Calculated properties

| crystal | case | theory | remark | result |
|---|---|---|---|---|
| gas-phase reaction MoCpH(CO)3 → MoCpH(CO)2 + CO | - | a collision-limit estimate on CCSD(T)//PBE0-D3(BJ) | not checked against measurements; a ground state's spin is unsure | upper limit of log10 k∞ (k∞ in s⁻¹) at 200 °C -5.3; upper limit of log10 k∞ (k∞ in s⁻¹) at 300 °C -1.3; upper limit of log10 k∞ (k∞ in s⁻¹) at 400 °C 1.5 |
| (111) slab in vacuum with 5 cation layers cleaved from bulk cubic HfO2 (space group P-43m) | at +3% biaxial strain, bare, held to its symmetry | r2SCAN+rVV10 | not checked against measurements; keeps its phase only while its symmetry is held | diagonal component of the surface stress tensor along the 7.38 Å cell edge (tension positive) 5.39 N/m; diagonal component of the surface stress tensor perpendicular to the 7.38 Å lattice vector (tension taken as positive) 5.39 N/m; shear surface stress along the 7.38 Å cell edge (absolute value) 0.00 N/m |
| H-covered Si(001)-2×1 with unrebonded SB steps | reaction Si2H6(g) + H* → Si2H5* + H2(g) (exchange with a surface group; the molecule's Si atom gives one of its own H atoms to the leaving group, and takes the surface's) at a surface Si atom at a step's edge, 4.73 nm² simulation cell | RPBE//r2SCAN+rVV10 | not checked against measurements | adsorption energy before reaction (negative if bound) 0.23 eV; energy of the separated products relative to the separated reactants 0.39 eV; pre-desorption reaction energy, from separated reactants to adsorbed products 0.38 eV; energy of desorption of the gaseous product 0.00 eV |
| clean m-ZrO2(-111) | Cl atom (bonded to Si, and to Zr of the surface) of intact adsorbed SiMe3Cl, at a coverage of 0.75/nm² | r2SCAN+rVV10 | at best metastable, as a reacted form is lower | Cl-Si bond distance 2.13 Å; chlorine–zirconium bond distance to the surface 2.99 Å; z coordinate relative to the highest non-hydrogen atom of the slab without adsorbate 1.5 Å |
| cubic diamond (C) | substitutional N impurity (N_C), most stable configuration of each charge state | HSE06 | - | elastic dipole P at charge +1, Fermi level at the valence band maximum, with P_ij = P δ_ij (positive for expansion of the host) -1.0 eV |
| ligand-exchange equilibrium [B(OH)4]⁻ + C2H5NO2 ⇌ [B(C2H4NO2)(OH)3]⁻ + H2O in water | ligand, in any protonation state: glycinate | PBE0-D3(BJ)/SMD//B3LYP-D4 with no outer waters | not checked against measurements, and ωB97M-V/SMD's mean absolute error on binding constants is 8.1 log units | log10 equilibrium constant (25 °C) 0.8 |
| Ti-substituted Pca2₁ ZrO2, 12.5% of cation sites | (001) thin film under 0% epitaxial strain, equal biaxial, one Zr28Ti4O64 SQS supercell, single-domain, Cartesian 1 along the longest lattice vector of the polar cell, 3 along +P with fluorite as the zero of polarization | PBEsol | not checked against measurements | d33,eff of a clamped film along the film normal -8.09 pm/V |
| fluorinated α-Al2O3(1-102), with 8.2 terminal F and 8.2 bridging F per nm² | recoil ejection of AlF from the surface, kick along the outward normal to the group AlF as a whole with ligands that it shared with its neighbours, which has 5 Al-O and 2 F-Al bonds to the surface and whose Al lies 3.19 Å below the highest atom, 1.22 nm² cell at 0 K | r2SCAN | - | average Bader charge on the bonded O neighbours prior to recoil -1.66 e |
| gas-phase reaction WCl4(OH)2 → WCl3(OH)2 + Cl | - | a collision-limit estimate on r2SCAN-D4//PBE0-D3(BJ) | not checked against measurements | upper limit of log10 k∞ (k∞ in s⁻¹) at 200 °C -10.7; upper limit of log10 k∞ (k∞ in s⁻¹) at 300 °C -5.8; upper limit of log10 k∞ (k∞ in s⁻¹) at 400 °C -2.3 |
| B-doped wurtzite GaN with B on 16.7% of cation sites | (0001) layer under equibiaxial strain of +1%, one Ga40B8N48 special quasi-random cell, domain-wall-free polarity inversion through the h-BN-like layered structure | r2SCAN | the same calculation in r2SCAN+rVV10 missed its lab check; real films switch at far lower fields | E_c (intrinsic, max. path slope, forward) 35.8 MV/cm; ideal coercive field from the steepest point of the switching energy profile, backward 34.7 MV/cm |
| surface step NH* + O* → OH* + N* over Si-terminated CoSi2(111) | - | harmonic transition-state theory on r2SCAN+rVV10//rev-vdW-DF2 | the same calculation in rev-vdW-DF2 missed its lab check on barriers | log10 of the forward rate coefficient in s⁻¹ per surface site at 200 °C, for unit coverages of the reactants 6.6; log10 of the forward rate coefficient in s⁻¹ per surface site at 300 °C, for unit coverages of the reactants 7.7; log10 of the forward rate coefficient in s⁻¹ per surface site at 400 °C, for unit coverages of the reactants 8.5 |
| isolated neutral Si–Lu atom pair | zero of energy at infinitely separated atoms, lowest electronic state obtained | scalar-relativistic LDA | not checked against measurements | interaction energy at a separation of 0.25 Å 9371.0 eV; interaction energy at a separation of 0.3 Å 5928.5 eV; interaction energy at a separation of 0.35 Å 3942.9 eV; interaction energy at a separation of 0.4 Å 2734.3 eV; interaction energy at a separation of 0.45 Å 1949.4 eV; interaction energy at a separation of 0.5 Å 1410.1 eV |